First-principles data

BiF2Cl, slab model of the (001) surface, ≈14-Å-thick layer with the outermost F substituted by Br, indices in the ordered crystal's lattice basis; LDA; electron affinity 4.88 eV
Sr5Al5Sn [P-6m2, #187], neutral Sr vacancy (16-fold site), pure-element reservoirs, 44-atom supercell; r²SCAN+SOC; defect formation energy 1.60 eV
CaLa5Au6 [Immm, #71]; r²SCAN; atomic volume 26.4 Å³ per atom
BaGe6 [P2_1/m, #11]; rev-vdW-DF2; electronic density of states near the Fermi level (within about 0.4 eV) 0.338 states/eV per atom
WMo3ReS10 [Cm, #8]; r²SCAN+D3(BJ)-ATM; electronic density of states near the Fermi level (within about 0.4 eV) 0.371 states/eV per atom
TiGe2 [P6_222, #180], (11-20) face, 10.6 Å thin film; r²SCAN; mean nearest-neighbour distance 2.608 Å; distance between the top and bottom atomic planes of the slab 9.607 Å; shortest interatomic distance 2.563 Å
TaRhAl2 [P4/mmm, #123], (1 1 0) face, 16.5 Å thin film; HSE; workfunction 4.40 eV
Al2PSb [I-42d, #122], (1 1 0) face, 10.3 Å thin film; r²SCAN; electron affinity 4.45 eV
InGa2N2As [P3m1]; HSE; electronic density of states near the Fermi level (within about 0.4 eV) 0.063 states/eV per atom
Rb2UO4 [I4/mmm, #139], neutral Rb vacancy, pure-element reservoirs, 35-atom supercell; MACE-MPA-0 (machine-learned potential); defect formation energy 2.80 eV
Mg3ZnO4 [R3m, #160], Ag on the Mg site (site 2 of 6), 16.7% Ag-doped; r²SCAN; lattice constant a 3.010 Å; c-axis length 60.69 Å; lattice volume change on a per-atom basis 4.278 %
K2PbHfSe4 [P2/m], neutral K vacancy (site 1 of 2), 32-atom cell, from the pure elements; SCAN+rVV10 (remark: doubtful: it includes the strain energy of another functional's geometry); defect formation energy 2.59 eV
Ta3V2CN4 [P-6m2, #187], Ti on the Ta site (site 1 of 2), sublattice concentration 1/12; HSE; substitution energy E_sub -0.16 eV
Pb3Sn2Se2Te3 [R3m, #160]; HSEsol; computed minimum direct band gap 0.548 eV
Y2RhAl4Ge2 [I4/mmm, #139], (1 0 0) face, 6.2 Å thin film; HSE (remark: doubtful: it includes the strain energy of another functional's geometry); E_surf 1.41 J m-2
Pd2Au6Al [C2/m, #12], (1 1 0) face, 5.8 Å thin film; HSE (remark: doubtful); electronic density of states near the Fermi level (within about 0.2 eV) 0.225 states/eV per atom